Relaxed structures from a DFT study of As substituting for Si at the coincidence interface of tetragonal MoSi2(110) with N-terminated wurtzite AlN(000-1)

They can include metastable forms and reference structures, such as a clean host or a free molecule. Learned potentials proposed many of the starting structures, and made any amorphous part.

A periodic cell (Al36AsMo27N36Si53), relaxed in r2SCAN with the first 30 atoms held:
153
Lattice="9.0347 0 0 4.4959 7.8367 0 1.1527 0.6486 26.192" pbc="T T T"
N 10.333 1.207 21.511
N 4.281 1.218 21.628
N 7.326 1.229 21.636
N 5.795 3.817 21.647
N 8.833 3.816 21.558
N 11.825 3.796 21.621
N 13.349 6.432 21.631
N 7.306 6.453 21.562
N 10.301 6.428 21.676
Al 10.304 2.911 22.219
Al 7.253 8.177 22.232
Al 4.296 2.95 22.343
Al 7.338 2.995 22.297
Al 8.756 5.531 22.294
Al 5.85 5.563 22.297
Al 11.84 5.551 22.33
Al 10.307 8.196 22.339
Al 13.354 8.193 22.272
Si 12.154 7.495 24.739
Mo 9.971 0.997 24.803
Si 7.702 2.291 24.816
Si 9.954 3.616 24.793
Mo 7.682 4.904 24.838
Si 5.426 6.222 24.814
Si 9.951 6.218 24.806
Si 7.698 7.517 24.796
Si 3.211 2.314 24.908
Si 5.39 3.575 24.898
Mo 12.213 4.898 24.947
Mo 5.437 1.001 24.951
Si 7.648 4.903 0.845
Si 12.189 7.533 0.823
Si 0.879 0.982 0.88
Si 5.407 0.986 0.884
Mo 7.668 2.299 0.886
Si 5.417 3.611 0.882
Si 9.927 3.611 0.878
Si 3.135 4.909 0.879
Mo 5.4 6.217 0.885
Mo 9.921 6.22 0.913
Si 7.662 7.523 0.882
Mo 3.147 2.296 0.954
Mo 8.798 0.337 3.148
Si 6.549 1.648 3.14
Si 8.776 2.942 3.135
Si 4.282 5.572 3.135
Si 8.796 5.569 3.134
Si 6.514 6.86 3.145
Si 11.03 6.862 3.132
Mo 4.282 0.337 3.172
Si 2.027 1.646 3.154
Si 4.27 2.945 3.16
Mo 6.533 4.256 3.154
Mo 11.048 4.256 3.163
Si 0.878 0.98 5.402
Si 5.39 0.977 5.411
Mo 3.142 2.305 5.42
Mo 7.658 2.285 5.41
Si 5.413 3.607 5.418
Si 9.921 3.603 5.383
Si 3.13 4.902 5.384
Si 7.638 4.898 5.406
Mo 5.39 6.219 5.406
Mo 9.911 6.199 5.414
Si 7.663 7.526 5.428
Si 12.171 7.524 5.402
Si 4.281 5.56 7.635
Mo 4.251 0.327 7.655
Mo 8.79 0.338 7.67
Si 2.035 1.635 7.658
Si 6.538 1.641 7.674
Si 4.29 2.905 7.698
Si 8.759 2.939 7.65
Mo 6.521 4.246 7.66
Mo 11.046 4.239 7.653
Si 8.759 5.574 7.669
Si 6.505 6.864 7.685
Si 11.009 6.878 7.658
Si 9.821 3.732 9.767
Si 3.186 4.785 9.755
Si 0.923 0.993 9.878
Mo 7.691 2.339 9.904
Mo 5.35 6.177 9.876
Mo 9.864 6.229 9.857
Si 12.141 7.497 9.877
Mo 3.203 2.238 9.988
Si 5.463 3.635 10
Si 7.62 4.934 10.032
Si 7.639 7.428 10.037
As 5.406 1.013 10.406
Mo 10.315 2.797 11.939
Mo 11.838 5.753 11.952
Mo 8.831 0.346 12.052
Si 2.341 0.485 12.185
Si 3.78 3.436 12.215
Si 9.397 5.174 12.236
Si 7.858 2.642 12.332
Si 5.288 5.864 12.289
Si 10.861 8.007 12.39
N 2.847 0.35 13.932
N 4.296 2.99 13.918
N 7.333 2.963 14.007
N 5.823 5.571 13.961
N 8.857 5.557 13.955
N 5.836 0.361 14.063
N 10.357 2.946 14.146
N 11.836 5.582 14.163
N 13.358 8.18 14.219
Al 4.316 1.254 14.594
Al 5.812 3.829 14.598
Al 7.351 6.437 14.575
Al 1.329 1.222 14.704
Al 7.367 1.221 14.737
Al 8.864 3.826 14.688
Al 2.789 3.853 14.707
Al 4.292 6.446 14.732
Al 10.34 6.433 14.705
N 4.325 1.232 16.49
N 5.817 3.829 16.488
N 7.324 6.438 16.474
N 1.327 1.21 16.584
N 7.32 1.23 16.594
N 2.821 3.836 16.584
N 8.818 3.839 16.559
N 4.315 6.429 16.602
N 10.319 6.455 16.578
Al 4.32 2.96 17.195
Al 7.312 2.97 17.209
Al 10.343 2.96 17.186
Al 5.824 5.563 17.186
Al 8.818 5.579 17.199
Al 11.832 5.574 17.232
Al 7.331 8.177 17.166
Al 10.308 8.193 17.222
Al 13.337 8.179 17.204
N 7.324 8.174 19.038
N 4.316 2.953 19.077
N 7.307 2.96 19.083
N 10.334 2.962 19.055
N 5.813 5.556 19.07
N 8.821 5.574 19.071
N 11.823 5.57 19.117
N 10.31 8.18 19.107
N 13.316 8.174 19.079
Al 1.307 1.211 19.652
Al 4.308 1.217 19.744
Al 7.326 1.219 19.749
Al 2.801 3.82 19.733
Al 8.828 3.828 19.696
Al 4.307 6.437 19.743
Al 7.314 6.442 19.702
Al 5.807 3.825 19.752
Al 10.315 6.439 19.778

A periodic cell (Al36AsMo27N36Si53), relaxed in r2SCAN with the first 30 atoms held:
153
Lattice="9.0347 0 0 4.4959 7.8367 0 1.1527 0.6486 26.192" pbc="T T T"
N 10.333 1.207 21.511
N 4.281 1.218 21.628
N 7.326 1.229 21.636
N 5.795 3.817 21.647
N 8.833 3.816 21.558
N 11.825 3.796 21.621
N 13.349 6.432 21.631
N 7.306 6.453 21.562
N 10.301 6.428 21.676
Al 10.304 2.911 22.219
Al 7.253 8.177 22.232
Al 4.296 2.95 22.343
Al 7.338 2.995 22.297
Al 8.756 5.531 22.294
Al 5.85 5.563 22.297
Al 11.84 5.551 22.33
Al 10.307 8.196 22.339
Al 13.354 8.193 22.272
Si 12.154 7.495 24.739
Mo 9.971 0.997 24.803
Si 7.702 2.291 24.816
Si 9.954 3.616 24.793
Mo 7.682 4.904 24.838
Si 5.426 6.222 24.814
Si 9.951 6.218 24.806
Si 7.698 7.517 24.796
Si 3.211 2.314 24.908
Si 5.39 3.575 24.898
Mo 12.213 4.898 24.947
Mo 5.437 1.001 24.951
Si 7.652 4.905 0.843
Si 12.193 7.535 0.822
Si 0.882 0.984 0.878
Si 5.411 0.987 0.882
Mo 7.672 2.301 0.887
Si 5.421 3.613 0.881
Si 9.93 3.613 0.878
Si 3.138 4.911 0.878
Mo 5.404 6.219 0.886
Mo 9.925 6.222 0.915
Si 7.666 7.525 0.882
Mo 3.151 2.298 0.955
Mo 8.804 0.339 3.149
Si 6.556 1.651 3.139
Si 8.782 2.945 3.138
Si 4.291 5.577 3.132
Si 8.804 5.573 3.132
Si 6.521 6.864 3.143
Si 11.036 6.866 3.131
Mo 4.289 0.342 3.175
Si 2.033 1.649 3.151
Si 4.277 2.949 3.156
Mo 6.54 4.261 3.154
Mo 11.055 4.259 3.165
Si 0.888 0.984 5.399
Si 5.401 0.983 5.423
Mo 3.153 2.307 5.422
Mo 7.671 2.292 5.41
Si 5.429 3.614 5.407
Si 9.931 3.61 5.382
Si 3.14 4.91 5.379
Si 7.652 4.906 5.403
Mo 5.406 6.225 5.409
Mo 9.92 6.211 5.419
Si 7.675 7.533 5.421
Si 12.183 7.531 5.398
Si 8.777 2.945 7.639
Mo 11.051 4.262 7.65
Si 4.299 5.57 7.631
Mo 4.295 0.337 7.697
Mo 8.806 0.337 7.668
Si 2.039 1.64 7.658
Si 6.555 1.64 7.697
Si 4.293 2.926 7.659
Mo 6.54 4.259 7.653
Si 8.775 5.594 7.688
Si 6.526 6.873 7.696
Si 11.028 6.872 7.656
Si 3.217 4.803 9.745
Si 9.851 3.732 9.761
Si 0.941 0.978 9.879
Mo 3.17 2.261 9.89
Mo 7.708 2.345 9.891
Si 5.468 3.578 9.906
Mo 5.364 6.17 9.878
Si 12.133 7.533 9.882
Si 7.604 4.937 10.01
Mo 9.878 6.249 9.955
Si 5.397 1.051 10.107
Si 7.675 7.471 10.136
Mo 10.32 2.764 11.936
Mo 11.875 5.75 11.945
Mo 8.792 0.364 12.054
Si 2.31 0.4 12.236
As 3.801 3.388 12.17
Si 9.407 5.134 12.243
Si 10.743 8.03 12.223
Si 7.826 2.663 12.311
Si 5.373 5.998 12.298
N 8.847 5.535 13.944
N 4.273 2.966 14.046
N 7.309 2.963 13.99
N 5.811 5.574 13.966
N 7.301 8.166 13.974
N 10.281 8.174 13.976
N 10.344 2.935 14.142
N 11.831 5.567 14.14
N 13.317 8.184 14.213
Al 4.294 1.217 14.614
Al 5.798 3.831 14.612
Al 7.346 6.417 14.598
Al 1.293 1.216 14.718
Al 7.306 1.204 14.69
Al 2.768 3.844 14.732
Al 8.847 3.805 14.687
Al 4.272 6.445 14.727
Al 10.333 6.432 14.672
N 4.31 1.213 16.504
N 5.807 3.828 16.498
N 7.313 6.425 16.486
N 1.306 1.203 16.592
N 7.29 1.221 16.565
N 2.799 3.833 16.601
N 8.804 3.828 16.556
N 4.301 6.423 16.597
N 10.307 6.448 16.556
Al 4.306 2.952 17.192
Al 7.297 2.958 17.204
Al 10.326 2.953 17.196
Al 5.809 5.558 17.194
Al 8.812 5.57 17.197
Al 11.817 5.572 17.232
Al 7.312 8.167 17.174
Al 10.294 8.18 17.222
Al 13.31 8.176 17.195
N 7.313 8.169 19.042
N 4.308 2.948 19.076
N 7.299 2.954 19.08
N 10.324 2.958 19.061
N 5.803 5.554 19.075
N 8.815 5.569 19.069
N 11.814 5.569 19.117
N 10.303 8.174 19.106
N 13.303 8.171 19.073
Al 1.295 1.206 19.652
Al 4.3 1.213 19.743
Al 2.795 3.816 19.733
Al 8.819 3.823 19.697
Al 4.298 6.436 19.744
Al 7.308 6.438 19.703
Al 7.317 1.215 19.75
Al 5.8 3.82 19.751
Al 10.308 6.434 19.78

A periodic cell (Al36AsMo27N36Si53), relaxed in r2SCAN with the first 30 atoms held:
153
Lattice="9.0347 0 0 4.4959 7.8367 0 1.1527 0.6486 26.192" pbc="T T T"
N 10.333 1.207 21.511
N 4.281 1.218 21.628
N 7.326 1.229 21.636
N 5.795 3.817 21.647
N 8.833 3.816 21.558
N 11.825 3.796 21.621
N 13.349 6.432 21.631
N 7.306 6.453 21.562
N 10.301 6.428 21.676
Al 10.304 2.911 22.219
Al 7.253 8.177 22.232
Al 4.296 2.95 22.343
Al 7.338 2.995 22.297
Al 8.756 5.531 22.294
Al 5.85 5.563 22.297
Al 11.84 5.551 22.33
Al 10.307 8.196 22.339
Al 13.354 8.193 22.272
Si 12.154 7.495 24.739
Mo 9.971 0.997 24.803
Si 7.702 2.291 24.816
Si 9.954 3.616 24.793
Mo 7.682 4.904 24.838
Si 5.426 6.222 24.814
Si 9.951 6.218 24.806
Si 7.698 7.517 24.796
Si 3.211 2.314 24.908
Si 5.39 3.575 24.898
Mo 12.213 4.898 24.947
Mo 5.437 1.001 24.951
Si 7.652 4.905 0.843
Si 12.193 7.536 0.822
Si 0.883 0.985 0.878
Si 5.411 0.988 0.882
Mo 7.672 2.301 0.886
Si 5.421 3.613 0.881
Si 9.931 3.614 0.878
Si 3.139 4.911 0.878
Mo 5.404 6.22 0.886
Mo 9.925 6.222 0.914
Si 7.666 7.525 0.882
Mo 3.151 2.298 0.954
Mo 8.805 0.341 3.148
Si 6.556 1.652 3.139
Si 8.782 2.946 3.136
Si 4.291 5.578 3.134
Si 8.804 5.574 3.132
Si 6.521 6.865 3.143
Si 11.038 6.867 3.128
Mo 4.29 0.342 3.174
Si 2.035 1.65 3.153
Si 4.277 2.95 3.156
Mo 6.54 4.262 3.153
Mo 11.056 4.26 3.164
Si 0.888 0.986 5.4
Si 5.402 0.985 5.418
Mo 3.155 2.308 5.423
Mo 7.668 2.293 5.41
Si 5.425 3.614 5.407
Si 9.933 3.61 5.38
Si 3.143 4.91 5.381
Si 7.648 4.906 5.404
Mo 5.404 6.227 5.408
Mo 9.922 6.212 5.415
Si 7.676 7.535 5.424
Si 12.184 7.534 5.397
Si 8.774 2.947 7.636
Mo 11.06 4.252 7.648
Si 4.297 5.573 7.636
Mo 4.281 0.345 7.691
Mo 8.805 0.347 7.667
Si 2.046 1.645 7.657
Si 6.548 1.645 7.703
Si 4.302 2.922 7.691
Mo 6.537 4.258 7.653
Si 8.783 5.589 7.654
Si 6.52 6.878 7.69
Si 11.034 6.879 7.654
Si 9.853 3.72 9.749
Si 3.22 4.791 9.754
Si 0.936 0.987 9.882
Mo 7.71 2.348 9.893
Si 7.608 4.939 9.908
Mo 5.368 6.176 9.878
Mo 9.904 6.25 9.873
Si 12.124 7.544 9.876
Mo 3.197 2.264 9.962
Si 5.472 3.581 10.018
Si 7.685 7.468 10.065
Si 5.403 1.04 10.189
Mo 10.264 2.777 11.941
Mo 11.81 5.762 11.936
Mo 8.83 0.31 12.051
Si 2.342 0.475 12.189
Si 3.743 3.411 12.21
As 9.327 5.152 12.189
Si 7.758 2.527 12.325
Si 5.277 5.826 12.284
Si 10.785 8.108 12.273
N 4.266 2.982 13.915
N 7.318 8.176 13.938
N 5.809 0.349 14.012
N 7.308 2.938 13.998
N 5.801 5.553 13.963
N 10.323 2.935 14.137
N 8.837 5.551 14.072
N 11.81 5.577 14.141
N 13.336 8.16 14.212
Al 4.299 1.24 14.585
Al 5.789 3.811 14.597
Al 7.316 6.434 14.598
Al 1.303 1.212 14.703
Al 7.334 1.188 14.726
Al 2.757 3.847 14.699
Al 8.832 3.802 14.71
Al 4.269 6.427 14.727
Al 10.329 6.444 14.711
N 4.311 1.222 16.484
N 5.803 3.819 16.487
N 7.3 6.433 16.49
N 1.309 1.202 16.581
N 7.301 1.217 16.586
N 2.801 3.829 16.577
N 8.8 3.823 16.574
N 4.298 6.417 16.598
N 10.31 6.453 16.585
Al 4.302 2.952 17.189
Al 7.293 2.956 17.212
Al 10.328 2.95 17.19
Al 5.806 5.553 17.191
Al 8.805 5.572 17.196
Al 11.817 5.566 17.235
Al 7.315 8.172 17.169
Al 10.292 8.186 17.227
Al 13.32 8.168 17.201
N 7.315 8.171 19.039
N 4.306 2.949 19.072
N 7.297 2.953 19.085
N 10.326 2.957 19.057
N 5.803 5.551 19.073
N 8.813 5.569 19.07
N 11.814 5.565 19.118
N 10.302 8.177 19.11
N 13.306 8.169 19.076
Al 1.298 1.206 19.653
Al 4.299 1.214 19.745
Al 2.794 3.815 19.735
Al 8.819 3.824 19.695
Al 4.298 6.433 19.744
Al 7.307 6.438 19.701
Al 7.318 1.214 19.751
Al 5.798 3.819 19.753
Al 10.306 6.434 19.778

A periodic cell (Al36AsMo27N36Si53), relaxed in r2SCAN with the first 30 atoms held:
153
Lattice="9.0347 0 0 4.4959 7.8367 0 1.1527 0.6486 26.192" pbc="T T T"
N 10.333 1.207 21.511
N 4.281 1.218 21.628
N 7.326 1.229 21.636
N 5.795 3.817 21.647
N 8.833 3.816 21.558
N 11.825 3.796 21.621
N 13.349 6.432 21.631
N 7.306 6.453 21.562
N 10.301 6.428 21.676
Al 10.304 2.911 22.219
Al 7.253 8.177 22.232
Al 4.296 2.95 22.343
Al 7.338 2.995 22.297
Al 8.756 5.531 22.294
Al 5.85 5.563 22.297
Al 11.84 5.551 22.33
Al 10.307 8.196 22.339
Al 13.354 8.193 22.272
Si 12.154 7.495 24.739
Mo 9.971 0.997 24.803
Si 7.702 2.291 24.816
Si 9.954 3.616 24.793
Mo 7.682 4.904 24.838
Si 5.426 6.222 24.814
Si 9.951 6.218 24.806
Si 7.698 7.517 24.796
Si 3.211 2.314 24.908
Si 5.39 3.575 24.898
Mo 12.213 4.898 24.947
Mo 5.437 1.001 24.951
Si 7.65 4.901 0.843
Si 12.191 7.531 0.822
Si 0.881 0.981 0.877
Si 5.409 0.984 0.882
Mo 7.67 2.297 0.885
Si 5.419 3.609 0.881
Si 9.929 3.609 0.878
Si 3.137 4.907 0.878
Mo 5.402 6.215 0.884
Mo 9.923 6.218 0.912
Si 7.664 7.521 0.881
Mo 3.149 2.294 0.953
Mo 8.801 0.332 3.145
Si 6.553 1.644 3.137
Si 8.78 2.939 3.135
Si 4.286 5.569 3.133
Si 8.799 5.564 3.132
Si 6.516 6.855 3.141
Si 11.033 6.858 3.128
Mo 4.286 0.334 3.169
Si 2.03 1.643 3.152
Si 4.273 2.942 3.156
Mo 6.536 4.253 3.152
Mo 11.052 4.252 3.162
Si 0.884 0.975 5.4
Si 5.397 0.972 5.413
Mo 3.149 2.297 5.418
Mo 7.667 2.281 5.403
Si 5.421 3.605 5.41
Si 9.927 3.598 5.381
Si 3.136 4.897 5.384
Si 7.643 4.893 5.411
Mo 5.397 6.216 5.407
Mo 9.914 6.197 5.412
Si 7.667 7.52 5.405
Si 12.179 7.519 5.393
Si 8.766 2.931 7.642
Si 4.293 5.552 7.646
Si 11.027 6.856 7.645
Mo 4.279 0.329 7.669
Mo 8.798 0.328 7.662
Si 2.039 1.628 7.654
Si 6.549 1.639 7.67
Si 4.295 2.917 7.684
Mo 6.53 4.245 7.652
Mo 11.052 4.237 7.651
Si 8.764 5.57 7.671
Si 6.514 6.856 7.695
Si 9.829 3.715 9.757
Si 3.201 4.771 9.774
Si 0.935 0.969 9.875
Si 5.396 1.017 9.917
Mo 3.184 2.237 9.946
Mo 7.69 2.322 9.888
Mo 5.36 6.163 9.883
Mo 9.871 6.22 9.873
Si 12.129 7.516 9.871
Si 7.61 4.924 10.011
Si 5.45 3.557 10.07
Si 7.69 7.442 10.107
Mo 10.327 2.788 11.935
Mo 11.828 5.778 11.948
Mo 8.813 0.369 12.048
Si 2.344 0.476 12.197
Si 3.78 3.427 12.203
Si 9.367 5.131 12.23
As 10.713 8.129 12.245
Si 7.863 2.723 12.31
Si 5.27 5.888 12.294
N 2.836 0.353 13.942
N 4.289 2.998 13.918
N 8.854 5.555 13.948
N 7.328 2.974 13.994
N 5.809 5.584 13.962
N 10.355 2.95 14.145
N 11.823 5.594 14.145
N 5.825 0.364 14.16
N 8.843 0.361 14.202
Al 4.301 1.264 14.614
Al 5.804 3.837 14.593
Al 7.348 6.439 14.574
Al 1.316 1.227 14.705
Al 7.351 1.231 14.743
Al 8.86 3.828 14.693
Al 2.785 3.864 14.701
Al 10.332 6.441 14.714
Al 4.274 6.462 14.727
N 4.311 1.241 16.508
N 5.813 3.834 16.486
N 7.32 6.441 16.474
N 1.318 1.213 16.583
N 7.318 1.24 16.604
N 2.816 3.843 16.581
N 8.813 3.843 16.561
N 4.307 6.437 16.598
N 10.313 6.452 16.59
Al 4.314 2.968 17.198
Al 7.306 2.977 17.213
Al 10.34 2.964 17.185
Al 5.817 5.569 17.182
Al 8.813 5.582 17.204
Al 11.827 5.578 17.235
Al 7.322 8.18 17.17
Al 10.302 8.197 17.217
Al 13.33 8.185 17.209
N 7.319 8.175 19.041
N 4.312 2.957 19.079
N 7.304 2.964 19.087
N 10.331 2.965 19.055
N 5.809 5.559 19.068
N 8.817 5.576 19.075
N 11.821 5.573 19.12
N 10.307 8.183 19.107
N 13.313 8.176 19.082
Al 1.303 1.213 19.652
Al 4.305 1.22 19.742
Al 7.322 1.221 19.748
Al 2.799 3.822 19.734
Al 8.825 3.829 19.697
Al 4.304 6.439 19.743
Al 7.31 6.444 19.702
Al 5.804 3.829 19.752
Al 10.312 6.442 19.777

A periodic cell (Al36AsMo27N36Si53), relaxed in r2SCAN with the first 30 atoms held:
153
Lattice="9.0347 0 0 4.4959 7.8367 0 1.1527 0.6486 26.192" pbc="T T T"
N 10.333 1.207 21.511
N 4.281 1.218 21.628
N 7.326 1.229 21.636
N 5.795 3.817 21.647
N 8.833 3.816 21.558
N 11.825 3.796 21.621
N 13.349 6.432 21.631
N 7.306 6.453 21.562
N 10.301 6.428 21.676
Al 10.304 2.911 22.219
Al 7.253 8.177 22.232
Al 4.296 2.95 22.343
Al 7.338 2.995 22.297
Al 8.756 5.531 22.294
Al 5.85 5.563 22.297
Al 11.84 5.551 22.33
Al 10.307 8.196 22.339
Al 13.354 8.193 22.272
Si 12.154 7.495 24.739
Mo 9.971 0.997 24.803
Si 7.702 2.291 24.816
Si 9.954 3.616 24.793
Mo 7.682 4.904 24.838
Si 5.426 6.222 24.814
Si 9.951 6.218 24.806
Si 7.698 7.517 24.796
Si 3.211 2.314 24.908
Si 5.39 3.575 24.898
Mo 12.213 4.898 24.947
Mo 5.437 1.001 24.951
Si 7.654 4.91 0.844
Si 12.195 7.54 0.822
Si 0.885 0.99 0.879
Si 5.413 0.993 0.882
Mo 7.675 2.306 0.886
Si 5.423 3.618 0.881
Si 9.933 3.618 0.879
Si 3.141 4.915 0.878
Mo 5.407 6.224 0.885
Mo 9.927 6.227 0.913
Si 7.668 7.53 0.882
Mo 3.154 2.303 0.954
Mo 8.809 0.349 3.147
Si 6.562 1.662 3.139
Si 8.788 2.956 3.138
Si 4.294 5.585 3.132
Si 8.808 5.582 3.134
Si 6.526 6.873 3.141
Si 11.041 6.875 3.131
Mo 4.295 0.352 3.17
Si 2.039 1.66 3.152
Si 4.282 2.96 3.158
Mo 6.545 4.271 3.154
Mo 11.06 4.269 3.163
Si 0.894 1.001 5.397
Si 5.411 1 5.405
Mo 3.162 2.324 5.42
Mo 7.678 2.305 5.41
Si 5.436 3.629 5.416
Si 9.939 3.625 5.386
Si 3.148 4.923 5.382
Si 7.657 4.916 5.409
Mo 5.409 6.24 5.404
Mo 9.928 6.223 5.414
Si 7.682 7.548 5.415
Si 12.189 7.545 5.4
Si 4.31 5.589 7.642
Mo 4.3 0.356 7.669
Mo 8.815 0.359 7.665
Si 2.05 1.665 7.651
Si 6.561 1.666 7.704
Si 4.316 2.949 7.681
Si 8.783 2.967 7.653
Mo 6.549 4.276 7.656
Mo 11.06 4.28 7.656
Si 8.783 5.604 7.68
Si 6.527 6.883 7.663
Si 11.036 6.893 7.653
Si 9.87 3.754 9.783
Si 3.243 4.81 9.753
Si 0.94 1.004 9.875
Mo 3.2 2.295 9.893
Mo 7.717 2.358 9.899
Mo 5.389 6.204 9.876
Mo 9.892 6.277 9.938
Si 7.685 7.496 9.898
Si 12.132 7.557 9.875
Si 5.47 3.599 10.043
Si 5.391 1.077 10.146
Si 7.633 4.964 10.056
Mo 10.306 2.747 11.946
Mo 11.795 5.745 11.938
Mo 13.308 8.131 12.049
As 2.369 0.366 12.214
Si 3.793 3.416 12.201
Si 9.355 5.105 12.234
Si 10.742 8.051 12.228
Si 7.836 2.596 12.324
Si 5.232 5.711 12.272
N 4.26 2.96 13.924
N 8.814 5.514 13.946
N 7.302 2.92 13.994
N 5.786 5.524 13.958
N 10.267 8.166 13.977
N 10.326 2.902 14.144
N 11.793 5.556 14.145
N 7.276 8.15 14.127
N 13.315 8.146 14.201
Al 4.286 1.227 14.614
Al 5.782 3.785 14.601
Al 7.309 6.378 14.613
Al 7.304 1.166 14.699
Al 2.753 3.823 14.7
Al 8.832 3.785 14.686
Al 4.257 6.411 14.719
Al 10.296 6.419 14.671
Al 1.267 1.194 14.758
N 4.306 1.212 16.507
N 5.793 3.802 16.49
N 7.294 6.398 16.503
N 1.283 1.191 16.621
N 7.285 1.198 16.569
N 2.793 3.812 16.58
N 8.793 3.812 16.556
N 4.289 6.404 16.594
N 10.288 6.435 16.557
Al 4.294 2.94 17.198
Al 7.287 2.939 17.2
Al 10.317 2.943 17.197
Al 5.793 5.534 17.195
Al 8.797 5.552 17.201
Al 11.802 5.553 17.22
Al 7.303 8.151 17.164
Al 10.282 8.167 17.223
Al 13.297 8.152 17.209
N 7.309 8.161 19.039
N 4.3 2.942 19.079
N 7.293 2.944 19.078
N 10.32 2.952 19.063
N 5.795 5.542 19.077
N 8.809 5.559 19.073
N 11.806 5.559 19.11
N 10.296 8.165 19.108
N 13.295 8.159 19.082
Al 1.291 1.198 19.649
Al 4.293 1.205 19.742
Al 2.788 3.81 19.734
Al 8.813 3.815 19.697
Al 4.29 6.424 19.744
Al 7.301 6.43 19.7
Al 7.31 1.206 19.751
Al 5.795 3.811 19.752
Al 10.302 6.426 19.778

A periodic cell (Al36AsMo27N36Si53), relaxed in r2SCAN with the first 30 atoms held:
153
Lattice="9.0347 0 0 4.4959 7.8367 0 1.1527 0.6486 26.192" pbc="T T T"
N 10.333 1.207 21.511
N 4.281 1.218 21.628
N 7.326 1.229 21.636
N 5.795 3.817 21.647
N 8.833 3.816 21.558
N 11.825 3.796 21.621
N 13.349 6.432 21.631
N 7.306 6.453 21.562
N 10.301 6.428 21.676
Al 10.304 2.911 22.219
Al 7.253 8.177 22.232
Al 4.296 2.95 22.343
Al 7.338 2.995 22.297
Al 8.756 5.531 22.294
Al 5.85 5.563 22.297
Al 11.84 5.551 22.33
Al 10.307 8.196 22.339
Al 13.354 8.193 22.272
Si 12.154 7.495 24.739
Mo 9.971 0.997 24.803
Si 7.702 2.291 24.816
Si 9.954 3.616 24.793
Mo 7.682 4.904 24.838
Si 5.426 6.222 24.814
Si 9.951 6.218 24.806
Si 7.698 7.517 24.796
Si 3.211 2.314 24.908
Si 5.39 3.575 24.898
Mo 12.213 4.898 24.947
Mo 5.437 1.001 24.951
Si 7.655 4.906 0.845
Si 12.196 7.537 0.824
Si 0.886 0.986 0.88
Si 5.414 0.989 0.883
Mo 7.675 2.303 0.888
Si 5.425 3.614 0.883
Si 9.933 3.615 0.88
Si 3.141 4.912 0.878
Mo 5.407 6.221 0.887
Mo 9.928 6.224 0.916
Si 7.669 7.527 0.884
Mo 3.154 2.3 0.956
Si 6.562 1.654 3.143
Si 8.788 2.949 3.14
Si 4.295 5.579 3.132
Si 8.809 5.576 3.136
Si 6.527 6.867 3.144
Si 11.042 6.869 3.133
Mo 4.296 0.345 3.176
Mo 8.81 0.342 3.151
Si 2.039 1.653 3.155
Si 4.283 2.952 3.159
Mo 6.546 4.264 3.157
Mo 11.061 4.261 3.166
Si 0.897 0.991 5.404
Si 5.41 0.988 5.431
Mo 3.162 2.316 5.425
Mo 7.681 2.297 5.412
Si 5.437 3.619 5.41
Si 9.941 3.615 5.386
Si 3.15 4.914 5.383
Si 7.661 4.909 5.416
Mo 5.414 6.23 5.412
Mo 9.931 6.212 5.419
Si 7.686 7.539 5.416
Si 12.191 7.535 5.402
Si 8.788 2.953 7.639
Si 4.311 5.574 7.646
Mo 4.317 0.349 7.674
Mo 8.818 0.343 7.673
Si 2.06 1.642 7.663
Si 6.564 1.651 7.698
Si 4.315 2.937 7.68
Mo 6.552 4.268 7.663
Mo 11.063 4.271 7.658
Si 8.785 5.605 7.691
Si 6.53 6.874 7.664
Si 11.037 6.879 7.659
Si 9.876 3.736 9.759
Si 3.243 4.792 9.761
Si 0.919 1.023 9.883
Mo 3.198 2.285 9.888
Mo 7.723 2.341 9.891
Mo 5.381 6.179 9.885
Si 12.144 7.526 9.88
Si 7.612 4.877 9.994
Mo 9.877 6.264 9.972
Si 5.444 1.095 10.096
Si 5.453 3.587 10.052
As 7.676 7.482 10.315
Mo 10.308 2.779 11.946
Mo 11.821 5.736 11.941
Mo 8.8 0.325 12.052
Si 3.762 3.386 12.205
Si 9.376 5.107 12.249
Si 10.75 8.034 12.219
Si 2.244 0.485 12.323
Si 7.832 2.624 12.319
Si 5.253 5.842 12.297
N 4.262 2.967 13.927
N 8.82 5.529 13.948
N 7.296 2.942 13.991
N 5.787 5.549 13.972
N 7.279 8.159 14.004
N 10.264 8.17 13.97
N 11.803 5.565 14.147
N 10.325 2.923 14.159
N 13.304 8.166 14.218
Al 4.282 1.232 14.593
Al 5.777 3.806 14.597
Al 7.316 6.399 14.599
Al 1.262 1.211 14.749
Al 7.293 1.187 14.693
Al 2.758 3.836 14.704
Al 8.827 3.799 14.69
Al 4.253 6.43 14.73
Al 10.306 6.429 14.672
N 4.298 1.215 16.488
N 5.791 3.814 16.488
N 7.297 6.418 16.487
N 1.291 1.196 16.608
N 7.28 1.212 16.567
N 2.794 3.823 16.583
N 8.79 3.823 16.559
N 4.288 6.415 16.6
N 10.291 6.443 16.556
Al 4.294 2.946 17.192
Al 7.284 2.95 17.201
Al 10.318 2.952 17.193
Al 5.796 5.547 17.19
Al 8.797 5.564 17.198
Al 11.803 5.562 17.225
Al 7.304 8.161 17.17
Al 10.279 8.176 17.217
Al 13.296 8.165 17.204
N 7.309 8.166 19.04
N 4.301 2.945 19.075
N 7.292 2.95 19.079
N 10.319 2.956 19.059
N 5.797 5.548 19.073
N 8.808 5.566 19.07
N 11.806 5.564 19.112
N 10.295 8.171 19.103
N 13.296 8.166 19.078
Al 1.29 1.203 19.651
Al 4.294 1.21 19.743
Al 2.788 3.814 19.733
Al 8.813 3.82 19.696
Al 4.291 6.43 19.743
Al 7.301 6.435 19.702
Al 7.31 1.212 19.75
Al 5.794 3.816 19.751
Al 10.302 6.431 19.778
